DFT results

tetragonal intermetallic TaMo₃ (space group P4/nmm), (100) surface plane, thickness t = 9.5 Å; EAM (force field); specific surface energy 2.50 J/m^2
trigonal ordered In₀.₇₅Ga₀.₂₅P₀.₂₅As₀.₇₅ (space group P3m1), (11-20) surface plane, thickness t = 6.3 Å; r2SCAN+D4; specific surface energy 0.67 J/m^2
SrAgIn (space group P-62m), (10-10) surface, 20.2 Å film; hybrid DFT (HSE06) (remark: doubtful: it includes the strain energy of another functional's geometry); specific surface energy 0.66 J/m^2
Hf3RhPd2Al3 (space group P-62m), (10-10) surface, 12.4 Å film; PET-OMAD-S (machine-learned potential); specific surface energy 1.97 J/m^2
orthorhombic intermetallic AuCu₂Zn (space group Pmmm), (110) surface plane, thickness t = 17.4 Å; DFT (r2SCAN); specific surface energy 1.15 J/m^2
orthorhombic iron cobalt silicide (Fe₂Co₅Si) (space group Pbam), (100) surface plane, thickness t = 12.0 Å; PET-OMat-S (machine-learned potential); specific surface energy 2.53 J/m^2
tetragonal intermetallic CoNi₃Cu₂ (space group P4mm), (110) surface plane, thickness t = 3.5 Å; DFT (r2SCAN); specific surface energy 2.22 J/m^2
Rb2UO4 (space group I4/mmm), (100) surface, 4.3 Å film; DFT (PBEsol); specific surface energy 0.52 J/m^2
hexagonal intermetallic Sr₂Mg₆Sn₃ (space group P-62m), (10-10) surface plane, thickness t = 22.4 Å; hybrid DFT (HSE06) (remark: doubtful: it includes the strain energy of another functional's geometry); specific surface energy 0.60 J/m^2
hexagonal intermetallic LaScCu₄ (space group P6/mmm), (10-10) surface plane, thickness t = 11.0 Å; HISS (remark: doubtful: it includes the strain energy of another functional's geometry); specific surface energy 1.30 J/m^2
orthorhombic intermetallic ScRh₆Ga₅ (space group Cmmm), (010) surface plane, thickness t = 19.2 Å; r2SCAN+SOC; specific surface energy 1.52 J/m^2
BaMgAl2Si (space group Imm2), (100) surface, 9.0 Å film; optB88-vdW (remark: doubtful: it includes the strain energy of another functional's geometry); specific surface energy 0.76 J/m^2
tetragonal intermetallic CaPtPdGa₂ (space group P4/nmm), (100) surface plane, thickness t = 6.1 Å; DFT (LDA) (remark: doubtful: it includes the strain energy of another functional's geometry); specific surface energy 1.34 J/m^2
hexagonal intermetallic MnCu₄In (space group P6₃mc), (10-10) surface plane, thickness t = 4.2 Å; hybrid DFT (HSE06) (remark: doubtful: it includes the strain energy of another functional's geometry); specific surface energy 1.23 J/m^2
hexagonal ordered Ta₁.₅Nb₀.₅CN (space group P-6m2), (11-20) surface plane, thickness t = 7.4 Å; hybrid DFT (HSE06) (remark: doubtful: it includes the strain energy of another functional's geometry); specific surface energy 2.94 J/m^2
Nb2CSb (space group R-3m), (11-20) surface, 8.2 Å film; BLYP (remark: doubtful: it includes the strain energy of another functional's geometry); specific surface energy 1.33 J/m^2